Simulation summary

Task: estimate the SevenNet-0 (machine-learned potential) result for C49 TiSi2 (space group Cmcm) (+1% biaxial strain in the (100) plane) (remark: without LO-TO splitting).
Answer: highest Γ-point phonon frequency 337 cm⁻¹